Relaxed structures from a DFT study of an O vacancy near the interface of HfO2/SiO2 on Si0.5Ge0.5(001) strained to Si

They can include metastable forms and reference structures, such as a clean host or a free molecule. Learned potentials proposed many of the starting structures, and made any amorphous part.

A reaction's end (FGe40H5Hf33O129Si82), relaxed in r2SCAN:
290
Lattice="10.8885 0 0 0 10.8885 0 1.0953 -0.3708 38.3968" pbc="T T T"
O 2.833 2.755 0.005
O 8.297 8.132 0.05
Si 9.45 9.275 0.143
Si 4.024 3.864 0.166
Si 1.958 7.057 0.248
Si 4.021 9.442 0.231
Si 1.583 1.744 0.273
Si 7.2 6.972 0.346
Si 7.473 1.811 0.433
Si 9.105 3.621 0.438
Si 0.189 8.111 1.444
Si 2.819 0.097 1.499
Si 5.633 2.754 1.547
Ge 5.588 8.229 1.531
Si 8.466 0.048 1.575
Si 3.017 5.494 1.582
Ge 0.06 2.802 1.678
Si 8.296 5.416 1.681
Si 4.238 1.387 2.915
Si 9.745 6.796 2.942
Ge 1.525 9.524 2.889
Ge 7 9.607 2.946
Ge 1.537 4.203 2.981
Ge 4.305 6.849 3.035
Ge 9.737 1.327 3.113
Ge 6.916 4.098 3.068
Si 5.568 0.031 4.348
Si 2.899 2.752 4.309
Si 8.366 8.175 4.3
Si 8.343 2.744 4.423
Si 0.155 5.498 4.412
Si 2.907 8.233 4.36
Ge 0.243 -0.04 4.457
Ge 5.624 5.495 4.502
Ge 1.598 1.421 5.814
Ge 6.961 1.369 5.762
Ge 4.175 4.101 5.798
Si 9.707 4.107 5.796
Ge 1.553 6.858 5.762
Ge 7.051 6.886 5.84
Ge 9.656 9.512 5.789
Si 4.254 9.563 5.782
Si 2.936 0.032 7.203
Si 8.337 0.035 7.17
Ge 5.599 2.75 7.185
Si 11.042 2.744 7.197
Si 2.887 5.514 7.192
Si 8.386 5.46 7.207
Si 5.595 8.213 7.202
Ge 11.054 8.177 7.214
Ge 4.251 1.402 8.639
Si 9.678 1.37 8.57
Ge 1.548 4.13 8.573
Ge 6.983 4.121 8.603
Si 4.247 6.83 8.589
Ge 1.543 9.575 8.607
Ge 7.005 9.566 8.588
Ge 9.689 6.822 8.657
Si 10.983 -0.001 9.976
Ge 5.666 0.058 10.043
Si 8.323 2.7 9.972
Si 2.932 2.832 10.003
Si 5.582 5.469 9.986
Si 2.912 8.188 9.983
Si 8.34 8.221 10.03
Ge 11.091 5.465 10.062
Ge 1.528 1.394 11.242
Ge 9.626 4.079 11.373
Ge 6.95 6.832 11.377
Ge 4.272 9.545 11.389
Ge 7.018 1.414 11.53
Si 4.296 4.142 11.454
Ge 1.576 6.879 11.472
Si 9.661 9.555 11.456
Si 2.908 0.109 12.642
Ge 11.024 2.666 12.706
Si 3.004 5.546 12.846
Si 8.304 5.476 12.759
Si 11.001 8.198 12.845
Si 8.307 -0.054 12.937
Si 5.621 2.8 12.911
Ge 5.624 8.193 12.882
Ge 1.555 4.108 13.992
Ge 1.587 9.637 14.033
Si 4.226 1.343 14.154
Si 9.594 6.816 14.19
Ge 9.699 1.32 14.25
Ge 6.988 4.223 14.314
Ge 4.245 6.907 14.43
Ge 6.971 9.495 14.482
Si 10.9 5.244 15.323
Si 2.615 2.535 15.362
Si 0.508 0.239 15.49
Si 8.695 3.031 15.496
Si 3.221 8.812 15.532
Si 5.018 10.464 15.519
Si 6.071 6.007 15.675
Si 7.968 7.637 15.758
O 1.539 1.433 15.924
O 9.916 4.053 15.939
H 0.738 5.915 16.427
O 3.094 3.327 16.702
O 8.12 2.295 16.832
H 5.276 0.055 16.908
O 11.13 10.316 16.894
O 2.42 8.709 16.998
O 5.369 5.552 17.096
F 7.937 5.178 17.276
O 8.689 7.861 17.277
H 8.808 5.432 17.638
Si 1.209 9.408 17.842
Si 2.64 3.412 18.252
O 10.004 5.868 18.345
Si 7.847 2.727 18.363
O 6.384 3.439 18.411
O 1.102 3.99 18.388
Si 5.378 4.701 18.463
Si 9.698 7.493 18.504
O 11.108 8.272 18.46
O 2.722 1.937 18.902
O 9.258 3.438 18.865
O 3.84 4.321 18.882
Si 10.551 4.438 19.017
O 1.886 10.293 19.019
O 7.554 1.427 19.255
O 5.99 5.607 19.66
Si 2.074 0.798 19.839
O 8.988 7.725 19.967
O 0.588 1.353 20.226
O 6.72 10.044 20.314
Si 7.584 0.523 20.576
O 10.78 4.739 20.57
O 9.177 0.237 20.803
O 2.943 0.585 21.181
Si 6.425 5.182 21.16
Si 10.428 1.045 21.395
O 7.87 4.52 21.419
Si 9.221 7.989 21.562
Hf 6.037 8.786 21.647
O 5.318 4.146 21.776
O 6.425 6.651 21.874
O 10.406 8.941 21.898
O 7.104 1.209 21.953
O 3.288 5.75 21.997
Hf 9.75 4.464 22.18
O 4.183 8.222 22.209
O 10.061 2.419 22.25
O 9.351 6.578 22.411
O 7.894 8.573 22.403
O 2.877 3.14 22.493
Si 3.921 4.357 22.527
O 1.585 7.689 22.477
O 11.1 0.281 22.66
Si 3.049 7.178 22.702
O 5.428 10.269 22.898
Hf 3.168 1.03 23.098
Hf 0.727 9.227 23.445
O 11.329 4.82 23.483
O 2.619 9.951 23.607
Hf 7.617 6.638 23.683
Hf 6.61 0.85 23.846
O 4.925 1.945 23.897
O 1.626 1.811 24.07
O 3.873 4.589 24.185
O 6.505 5.003 24.156
Hf 10.47 1.533 24.295
O 8.441 1.974 24.333
O 8.897 4.863 24.284
O 3.381 7.202 24.376
O 5.913 7.615 24.383
Hf 1.877 3.825 24.509
Hf 4.471 9.195 24.456
O 11.501 7.824 24.986
Hf 10.466 6.032 25.074
O 8.772 7.456 25.127
O 10.667 10.591 25.058
O 6.253 10.151 25.212
Hf 7.533 3.599 25.346
Hf 5.071 5.918 25.318
O 3.744 0.328 25.384
O 11.029 3.07 25.588
O 1.413 5.476 25.805
O 6.607 1.672 25.861
Hf 4.568 2.192 26.036
O 2.747 3.007 26.233
O 5.617 4.005 26.264
Hf 2.19 7.316 26.343
O 3.747 8.771 26.359
O 6.734 6.268 26.652
O 3.793 6.022 26.84
O 9.823 5.992 26.945
O 8.633 9.768 26.851
Hf 6.85 -0.245 27.078
Hf 8.33 7.586 27.12
Hf 10.553 10.416 27.118
O 1.483 0.772 27.174
O 8.027 3.755 27.235
O 1.311 9.116 27.197
Hf 3.049 10.473 27.233
O 9.952 1.448 27.356
Hf 0.969 2.712 27.491
O 4.718 0.895 27.675
O 6.522 8.818 27.882
Hf 6.54 4.914 28.224
O 1.978 6.905 28.402
O 10.002 7.945 28.352
O 7.292 1.134 28.512
O 10.418 3.909 28.531
O 2.269 3.792 28.649
Hf 8.906 2.489 28.705
O 4.932 3.676 28.792
Hf 3.412 5.47 28.826
O 8.053 6.171 28.879
Hf 9.985 5.85 29.085
O 5.256 6.391 29.176
O 2.799 9.722 29.196
O 10.65 10.333 29.2
Hf 0.863 8.509 29.308
Hf 5.625 1.881 29.53
O 0.953 1.865 29.671
O 7.329 3.466 29.73
Hf 5.793 8.331 29.715
O 5.438 10.489 29.986
O 3.756 1.509 30.22
O 11.099 6.934 30.443
Hf 2.383 2.97 30.529
O 9.306 1.878 30.599
O 2.932 5.114 30.71
O 7.409 8.207 30.692
Hf 3.635 10.365 30.847
Hf 10.926 0.488 30.913
O 9.563 4.667 31.061
O 4.43 8.472 31.213
O 0.942 9.36 31.215
O 5.875 2.508 31.565
Hf 7.954 3.243 31.722
O 1.972 0.858 31.925
O 1.079 3.688 31.977
Si 10.601 4.503 32.281
Si 7.736 8.402 32.262
O 3.524 3.38 32.398
O 7.098 4.927 32.4
O 9.196 7.838 32.527
Hf 11.188 7.869 32.474
O 9.905 0.092 32.602
O 2.417 7.213 32.586
O 7.487 9.949 32.636
Si 4.856 2.602 32.841
Hf 2.537 5.185 32.788
O 7.828 1.703 32.949
O 11.258 5.812 32.949
O 3.235 9.838 33.021
O 6.523 7.588 33.076
Si 8.431 0.244 33.247
O 4.286 1.116 33.208
Si 2.772 0.476 33.315
O 4.746 5.943 33.265
Hf 4.079 7.952 33.284
O 9.778 3.581 33.374
Si 6.396 5.936 33.414
O 5.458 3.323 34.175
O 11.212 8.724 34.262
O 1.944 0.778 34.63
O 2.46 5.2 34.749
O 7.204 5.84 34.829
O 8.281 0.067 34.87
Si 9.997 3.433 35.039
O 3.439 7.615 35.141
O 11.522 2.879 35.383
O 3.5 2.543 35.648
O 8.796 2.514 35.571
O 9.663 4.918 35.569
O 9.276 7.469 35.569
Si 5.127 2.8 35.704
Si 10.773 8.142 35.695
O 6.207 1.567 35.833
Si 1.971 1.955 35.758
Si 8.51 6.056 35.785
Si 2.462 6.454 35.768
Si 7.82 1.244 35.877
O 11.842 6.981 36.052
O 10.831 9.218 36.943
O 5.459 3.796 36.955
O 1.879 1.255 37.216
O 2.882 5.886 37.233
O 7.905 5.961 37.289
O 8.15 0.786 37.379
H 5.72 9.62 37.384
H 10.674 3.664 37.5
O 3.994 7.954 38.21

A reaction's end (FGe40H5Hf33O129Si82), relaxed in r2SCAN:
290
Lattice="10.8885 0 0 0 10.8885 0 1.0953 -0.3708 38.3968" pbc="T T T"
O 2.864 2.752 0.006
O 8.331 8.127 0.053
Si 9.479 9.276 0.138
Si 4.051 3.865 0.16
Si 1.992 7.06 0.243
Si 4.059 9.441 0.231
Si 1.612 1.744 0.273
Si 7.23 6.971 0.348
Si 7.504 1.813 0.428
Si 9.14 3.622 0.436
Si 0.226 8.116 1.438
Si 2.855 0.098 1.496
Si 5.668 2.758 1.542
Ge 5.625 8.232 1.538
Si 8.5 0.051 1.571
Si 3.051 5.496 1.579
Ge 0.094 2.805 1.681
Si 8.332 5.417 1.681
Si 4.277 1.388 2.911
Si 9.786 6.798 2.937
Ge 1.566 9.522 2.888
Ge 7.041 9.61 2.947
Ge 1.577 4.205 2.982
Ge 4.344 6.845 3.036
Ge 9.775 1.324 3.112
Ge 6.954 4.095 3.066
Si 5.61 0.036 4.347
Si 2.943 2.754 4.308
Si 8.413 8.181 4.298
Si 8.383 2.744 4.421
Si 0.197 5.503 4.411
Si 2.949 8.232 4.36
Ge 0.286 -0.041 4.455
Ge 5.666 5.491 4.503
Ge 1.645 1.419 5.808
Ge 7.005 1.37 5.765
Ge 4.219 4.099 5.805
Si 9.75 4.108 5.792
Ge 1.599 6.857 5.766
Ge 7.1 6.887 5.829
Ge 9.706 9.512 5.794
Si 4.301 9.562 5.778
Si 2.986 0.033 7.199
Si 8.385 0.038 7.172
Ge 5.647 2.749 7.194
Si 11.089 2.745 7.186
Si 2.933 5.514 7.199
Si 8.437 5.469 7.204
Ge 0.22 8.18 7.222
Si 5.646 8.207 7.192
Ge 4.302 1.392 8.644
Si 9.73 1.379 8.567
Ge 1.591 4.121 8.573
Ge 7.029 4.141 8.598
Si 4.302 6.833 8.589
Ge 1.605 9.577 8.614
Ge 7.059 9.551 8.578
Ge 9.751 6.816 8.664
Ge 5.716 0.025 10.034
Si 11.041 0.008 9.97
Si 8.383 2.733 9.956
Si 2.977 2.826 10.001
Si 5.628 5.477 9.998
Si 2.982 8.192 9.992
Si 8.399 8.217 10.029
Ge 11.15 5.457 10.077
Ge 1.579 1.394 11.253
Ge 9.673 4.089 11.403
Ge 7.003 6.844 11.387
Ge 4.341 9.53 11.428
Si 9.73 9.557 11.442
Ge 7.071 1.422 11.461
Si 4.325 4.146 11.452
Ge 1.663 6.864 11.473
Si 2.957 0.1 12.655
Ge 11.091 2.68 12.723
Si 5.642 2.748 12.84
Si 8.328 5.485 12.79
Si 11.088 8.193 12.817
Si 8.396 0.017 12.871
Si 3.084 5.553 12.897
Ge 5.712 8.187 12.94
Ge 1.589 4.129 14.033
Ge 1.683 9.585 14.045
Si 4.261 1.353 14.159
Ge 7.01 4.104 14.24
Si 9.691 6.828 14.169
Ge 9.792 1.303 14.262
Ge 7.055 9.656 14.424
Ge 4.402 6.857 14.521
Si 2.646 2.537 15.383
Si 10.905 5.236 15.375
Si 0.585 0.18 15.491
Si 8.716 2.988 15.481
Si 5.076 10.493 15.529
Si 3.326 8.778 15.568
H 6.905 7.245 15.677
Si 8.282 7.981 15.689
O 1.598 1.392 15.904
O 9.868 4.073 15.948
Si 6.074 5.615 15.857
H 0.751 5.895 16.475
O 8.065 2.281 16.799
O 3.07 3.301 16.755
F 7.458 5.469 16.776
H 5.357 0.093 16.91
O 11.204 10.274 16.901
O 2.502 8.692 17.018
O 5.044 5.378 17.112
O 8.812 8.019 17.251
Si 1.268 9.356 17.864
Si 7.781 2.711 18.333
Si 2.536 3.348 18.285
O 10.011 5.89 18.312
O 6.326 3.432 18.358
O 1.002 3.923 18.36
Si 5.227 4.604 18.524
Si 9.741 7.472 18.49
O 11.174 8.225 18.475
O 9.147 3.473 18.813
O 2.63 1.855 18.879
O 3.724 4.201 19.019
Si 10.45 4.46 18.953
O 1.918 10.216 19.068
O 7.497 1.417 19.237
O 5.894 5.552 19.656
Si 2.033 0.737 19.864
O 8.988 7.738 19.933
O 11.422 1.263 20.226
O 6.653 10.045 20.307
O 10.703 4.695 20.524
Si 7.519 0.523 20.568
O 9.105 0.224 20.812
O 2.908 0.58 21.208
Si 6.379 5.164 21.155
Si 10.37 1.014 21.401
O 7.826 4.51 21.413
Si 9.199 7.98 21.532
Hf 5.999 8.779 21.645
O 5.286 4.125 21.792
O 6.385 6.642 21.849
O 7.037 1.22 21.939
O 10.383 8.928 21.89
O 3.263 5.742 21.999
O 10.025 2.403 22.242
Hf 9.719 4.451 22.152
O 4.145 8.219 22.209
O 9.32 6.566 22.383
O 7.866 8.56 22.372
O 2.84 3.134 22.51
Si 3.888 4.348 22.535
O 1.551 7.673 22.485
O 11.034 0.262 22.677
Si 3.018 7.169 22.703
O 5.396 10.264 22.899
Hf 3.138 1.022 23.121
Hf 0.691 9.215 23.447
O 11.293 4.805 23.469
O 2.581 9.94 23.615
Hf 7.593 6.628 23.658
Hf 6.575 0.849 23.841
O 4.896 1.949 23.905
O 1.583 1.798 24.07
O 6.475 5.002 24.149
O 3.841 4.587 24.191
Hf 10.432 1.525 24.299
O 8.404 1.969 24.323
O 8.864 4.859 24.276
O 3.354 7.196 24.377
O 5.888 7.611 24.364
Hf 1.842 3.816 24.503
Hf 4.443 9.186 24.452
O 11.467 7.816 24.989
Hf 10.436 6.02 25.063
O 8.741 7.446 25.111
O 10.637 10.585 25.067
O 6.223 10.148 25.21
Hf 7.505 3.598 25.338
Hf 5.047 5.918 25.312
O 3.715 0.327 25.379
O 10.998 3.067 25.59
O 1.386 5.47 25.794
O 6.581 1.668 25.862
Hf 4.545 2.193 26.042
O 2.717 2.998 26.229
O 5.593 4.005 26.261
Hf 2.163 7.308 26.337
O 3.723 8.764 26.355
O 6.708 6.267 26.649
O 3.767 6.017 26.836
O 8.607 9.762 26.846
O 9.796 5.988 26.936
Hf 6.823 -0.249 27.074
Hf 8.307 7.58 27.107
Hf 10.527 10.406 27.12
O 1.459 0.765 27.178
O 8.004 3.749 27.228
O 1.29 9.11 27.195
Hf 3.026 10.466 27.228
O 9.93 1.441 27.357
Hf 0.948 2.706 27.488
O 4.697 0.884 27.673
O 6.499 8.812 27.878
Hf 6.519 4.91 28.218
O 9.984 7.943 28.341
O 1.951 6.894 28.398
O 7.272 1.129 28.508
O 10.397 3.906 28.527
O 2.25 3.787 28.647
Hf 8.884 2.487 28.7
O 4.915 3.664 28.786
Hf 3.39 5.467 28.821
O 8.033 6.168 28.874
Hf 9.966 5.849 29.076
O 5.237 6.384 29.173
O 2.782 9.712 29.19
O 10.63 10.327 29.205
Hf 0.845 8.506 29.304
Hf 5.609 1.874 29.529
O 0.94 1.862 29.674
O 7.312 3.465 29.728
Hf 5.782 8.324 29.713
O 5.422 10.48 29.983
O 3.742 1.5 30.221
O 11.077 6.934 30.44
Hf 2.373 2.965 30.526
O 9.29 1.873 30.595
O 2.92 5.109 30.708
O 7.4 8.205 30.692
Hf 3.617 10.355 30.843
Hf 10.914 0.486 30.911
O 9.554 4.66 31.062
O 4.418 8.463 31.209
O 0.939 9.356 31.213
O 5.867 2.5 31.563
Hf 7.944 3.239 31.718
O 1.963 0.853 31.929
O 1.073 3.683 31.977
Si 10.594 4.498 32.279
Si 7.729 8.403 32.261
O 3.52 3.377 32.397
O 7.096 4.924 32.404
O 9.19 7.843 32.529
Hf 11.182 7.864 32.468
O 9.898 0.091 32.603
O 2.412 7.207 32.585
O 7.479 9.95 32.637
Si 4.851 2.598 32.841
Hf 2.53 5.18 32.787
O 11.252 5.808 32.945
O 7.822 1.703 32.953
O 3.232 9.834 33.02
O 6.519 7.587 33.078
Si 8.424 0.244 33.247
O 4.28 1.114 33.212
Si 2.768 0.471 33.316
O 4.746 5.939 33.269
Hf 4.076 7.947 33.279
O 9.78 3.576 33.378
Si 6.396 5.935 33.418
O 5.461 3.317 34.172
O 11.22 8.717 34.259
O 1.948 0.774 34.637
O 2.459 5.198 34.749
O 7.209 5.841 34.832
O 8.281 0.064 34.871
Si 10.004 3.431 35.04
O 3.439 7.616 35.139
O 11.528 2.875 35.387
O 8.805 2.511 35.577
O 9.669 4.915 35.571
O 9.284 7.468 35.572
O 3.507 2.544 35.653
Si 5.135 2.8 35.702
Si 10.783 8.139 35.694
O 6.214 1.567 35.84
Si 1.979 1.953 35.761
Si 8.518 6.056 35.786
Si 2.467 6.452 35.767
Si 7.827 1.242 35.879
O 11.848 6.978 36.06
O 5.474 3.8 36.949
O 10.847 9.221 36.938
O 1.897 1.256 37.223
O 2.901 5.889 37.231
O 7.92 5.963 37.294
O 8.166 0.784 37.381
H 5.764 9.619 37.387
H 10.714 3.669 37.501
O 4.036 7.95 38.206

A reaction's end (FGe40H5Hf33O129Si82), relaxed in HSE06:
290
Lattice="10.8885 0 0 0 10.8885 0 1.0953 -0.3708 38.3968" pbc="T T T"
O 2.847 2.733 0.022
O 8.312 8.115 0.071
Si 4.03 3.845 0.174
Si 1.968 7.051 0.248
Si 9.461 9.259 0.151
Si 4.029 9.434 0.236
Si 1.598 1.724 0.28
Si 7.476 1.798 0.445
Si 7.21 6.962 0.355
Si 9.104 3.603 0.454
Si 0.2 8.098 1.449
Si 2.831 0.085 1.508
Ge 5.596 8.219 1.535
Si 8.473 0.032 1.577
Si 5.64 2.741 1.558
Si 3.022 5.481 1.579
Ge 0.067 2.787 1.678
Si 8.303 5.404 1.688
Si 4.248 1.373 2.921
Si 9.757 6.781 2.942
Ge 1.537 9.51 2.892
Ge 7.009 9.594 2.949
Ge 1.545 4.191 2.979
Ge 4.314 6.833 3.034
Ge 9.747 1.311 3.114
Ge 6.924 4.085 3.074
Si 5.577 0.018 4.35
Si 2.909 2.739 4.307
Si 8.378 8.16 4.297
Si 8.357 2.732 4.422
Si 0.163 5.483 4.412
Si 2.92 8.22 4.36
Ge 5.633 5.484 4.506
Ge 0.256 10.834 4.459
Ge 1.611 1.409 5.814
Ge 6.974 1.354 5.76
Ge 4.182 4.088 5.797
Si 9.719 4.094 5.796
Ge 1.565 6.843 5.758
Ge 7.066 6.875 5.841
Si 4.267 9.55 5.781
Ge 9.667 9.496 5.787
Si 2.952 0.019 7.2
Si 8.351 0.021 7.167
Ge 5.612 2.737 7.179
Si 11.054 2.733 7.193
Si 8.4 5.447 7.208
Si 2.898 5.501 7.191
Si 5.609 8.202 7.2
Ge 11.068 8.162 7.209
Ge 4.267 1.391 8.637
Si 9.692 1.357 8.562
Ge 1.559 4.117 8.573
Ge 6.994 4.107 8.601
Si 4.262 6.816 8.581
Ge 1.558 9.561 8.601
Ge 7.02 9.554 8.588
Ge 9.707 6.809 8.658
Si 10.996 -0.013 9.963
Ge 5.686 0.051 10.042
Si 8.339 2.685 9.963
Si 2.949 2.821 9.999
Si 5.589 5.456 9.98
Si 2.932 8.174 9.972
Si 8.357 8.209 10.027
Ge 11.109 5.453 10.067
Ge 1.546 1.377 11.229
Ge 9.637 4.062 11.37
Ge 6.963 6.815 11.364
Ge 4.289 9.531 11.38
Si 9.679 9.55 11.445
Ge 7.04 1.406 11.532
Si 4.305 4.133 11.454
Ge 1.605 6.869 11.469
Si 2.925 0.092 12.631
Ge 11.047 2.65 12.691
Si 8.309 5.459 12.752
Si 11.024 8.194 12.822
Si 8.331 -0.065 12.934
Si 5.633 2.792 12.903
Si 3.024 5.535 12.858
Ge 5.65 8.187 12.867
Ge 1.554 4.098 13.993
Ge 1.611 9.617 14.027
Si 4.25 1.323 14.133
Si 9.618 6.806 14.142
Ge 9.736 1.308 14.242
Ge 6.996 4.209 14.322
Ge 4.292 6.904 14.427
Ge 7.002 9.468 14.471
Si 2.646 2.524 15.334
Si 10.886 5.246 15.312
Si 0.546 0.228 15.486
Si 8.709 3.014 15.479
Si 3.253 8.804 15.529
Si 5.049 10.448 15.499
Si 6.123 6.017 15.693
Si 8.062 7.64 15.75
O 1.569 1.431 15.887
O 9.839 4.118 15.94
H 0.759 5.92 16.383
O 3.131 3.289 16.688
O 8.147 2.255 16.811
H 5.308 0.048 16.884
O 11.197 10.341 16.903
O 2.459 8.71 16.993
O 5.379 5.589 17.112
O 8.889 7.962 17.167
Si 1.258 9.417 17.851
Si 2.628 3.365 18.222
F 7.806 5.992 18.236
Si 7.877 2.739 18.325
O 6.438 3.498 18.278
O 10.294 5.944 18.334
O 1.103 3.92 18.351
Si 5.337 4.658 18.42
Si 9.778 7.472 18.458
O 11.148 8.341 18.504
O 9.241 3.518 18.776
O 2.747 1.913 18.901
O 3.828 4.28 18.86
Si 10.566 4.478 18.948
H 7.132 5.988 18.914
O 1.97 10.284 19.021
O 7.537 1.501 19.283
O 5.935 5.535 19.683
Si 2.104 0.782 19.846
O 9.029 7.731 19.919
O 0.608 1.309 20.225
O 6.707 10.078 20.301
O 10.758 4.651 20.535
Si 7.581 0.548 20.571
O 9.173 0.255 20.777
O 2.964 0.601 21.195
Si 6.385 5.139 21.213
Si 10.434 1.034 21.383
O 7.833 4.494 21.433
Si 9.224 7.968 21.512
Hf 6.026 8.803 21.625
O 5.272 4.113 21.795
O 6.388 6.633 21.854
O 10.379 8.924 21.93
O 7.109 1.205 21.961
O 3.284 5.759 22.002
Hf 9.749 4.455 22.148
O 10.061 2.401 22.246
O 4.182 8.228 22.192
O 7.88 8.534 22.345
O 9.332 6.554 22.362
O 2.838 3.153 22.522
Si 3.883 4.362 22.548
O 1.588 7.701 22.471
O 11.089 0.27 22.656
Si 3.05 7.193 22.695
O 5.449 10.255 22.903
Hf 3.147 1.032 23.113
Hf 0.721 9.226 23.445
O 11.296 4.805 23.483
O 2.622 9.951 23.608
Hf 7.613 6.642 23.657
Hf 6.602 0.856 23.849
O 4.906 1.935 23.897
O 1.602 1.81 24.074
O 6.492 5.014 24.143
O 3.85 4.6 24.195
Hf 10.457 1.536 24.281
O 8.426 1.989 24.334
O 8.876 4.877 24.279
O 3.383 7.216 24.367
O 5.912 7.616 24.376
Hf 1.853 3.823 24.521
Hf 4.473 9.197 24.457
O 11.493 7.823 24.982
Hf 10.45 6.032 25.067
O 8.763 7.449 25.11
O 10.653 10.601 25.056
O 6.245 10.163 25.219
Hf 7.522 3.614 25.343
Hf 5.069 5.923 25.317
O 3.735 0.331 25.392
O 11.018 3.063 25.593
O 1.398 5.483 25.793
O 6.593 1.683 25.852
Hf 4.559 2.191 26.034
O 2.733 3.003 26.231
O 5.607 4.012 26.254
Hf 2.183 7.317 26.338
O 3.735 8.776 26.352
O 6.728 6.266 26.65
O 3.782 6.03 26.834
O 9.808 5.997 26.939
O 8.63 9.767 26.851
Hf 6.847 -0.244 27.082
Hf 8.327 7.583 27.112
Hf 10.551 10.424 27.115
O 1.477 0.768 27.18
O 8.008 3.754 27.238
O 1.306 9.117 27.198
Hf 3.042 10.47 27.238
O 9.952 1.451 27.373
Hf 0.959 2.706 27.498
O 4.715 0.897 27.672
O 6.528 8.822 27.886
Hf 6.536 4.919 28.224
O 9.999 7.934 28.348
O 1.97 6.902 28.394
O 7.283 1.141 28.508
O 10.407 3.912 28.531
Hf 8.895 2.496 28.707
O 2.263 3.788 28.65
O 4.934 3.679 28.791
Hf 3.404 5.468 28.82
O 8.047 6.177 28.873
Hf 9.979 5.856 29.079
O 5.244 6.397 29.17
O 2.795 9.718 29.2
O 10.649 10.326 29.195
Hf 0.857 8.508 29.304
Hf 5.62 1.883 29.531
O 0.95 1.866 29.681
O 7.322 3.466 29.736
Hf 5.796 8.334 29.718
O 5.431 10.485 29.973
O 3.757 1.509 30.224
O 11.092 6.934 30.438
Hf 2.383 2.971 30.531
O 9.294 1.87 30.593
O 2.928 5.105 30.703
O 7.406 8.216 30.702
Hf 3.636 10.367 30.848
Hf 10.919 0.483 30.908
O 9.568 4.648 31.081
O 4.44 8.482 31.219
O 0.927 9.355 31.211
O 5.879 2.498 31.572
Hf 7.955 3.239 31.727
O 1.972 0.846 31.925
O 1.091 3.688 31.985
Si 10.611 4.493 32.294
Si 7.743 8.406 32.267
O 3.535 3.385 32.39
O 7.104 4.919 32.419
O 9.201 7.843 32.523
Hf 11.19 7.863 32.474
O 9.907 0.095 32.601
O 2.428 7.213 32.586
O 7.496 9.949 32.65
Si 4.856 2.598 32.842
Hf 2.545 5.187 32.786
O 11.27 5.809 32.94
O 7.841 1.702 32.955
O 3.242 9.839 33.019
O 6.538 7.588 33.082
O 4.278 1.117 33.203
Si 8.44 0.245 33.253
Si 2.77 0.472 33.314
O 4.764 5.953 33.272
Hf 4.089 7.953 33.287
O 9.808 3.575 33.399
Si 6.411 5.939 33.425
O 5.451 3.308 34.182
O 11.21 8.709 34.266
O 1.947 0.776 34.63
O 2.473 5.21 34.744
O 7.218 5.845 34.838
O 8.293 0.066 34.874
Si 10.016 3.424 35.06
O 3.453 7.62 35.142
O 11.538 2.869 35.413
O 8.819 2.499 35.583
O 9.666 4.903 35.589
O 9.293 7.453 35.583
O 3.51 2.522 35.661
Si 5.134 2.783 35.71
Si 10.785 8.132 35.703
O 6.223 1.561 35.831
Si 1.983 1.937 35.771
Si 8.52 6.048 35.798
Si 2.479 6.459 35.766
Si 7.834 1.239 35.884
O 11.862 6.983 36.055
O 5.465 3.771 36.965
O 10.839 9.202 36.954
O 1.902 1.227 37.222
O 2.899 5.892 37.23
O 7.912 5.957 37.298
O 8.152 0.787 37.388
H 5.724 9.611 37.388
H 10.66 3.644 37.512
O 3.997 7.952 38.225
